DFT results

Calculations on a Cr dopant on a Te site in GeO6Te2 (P21/c) with r²SCAN with HSE06 band edges yield a number of unpaired electrons (q = +2) of 0.00, a number of unpaired electrons (q = +1) of 1, a number of unpaired electrons (q = 0) of 2, a number of unpaired electrons (q = -1) of 3 and a number of unpaired electrons (q = -2) of 4. With r²SCAN with HSE06 band edges, we obtain for interstitial Ca in Ca2Ge7O16 (P-4b2) (remark: further charges may be stable) a number of unpaired electrons (q = +2) of 0.00 and a number of unpaired electrons (q = +1) of 1.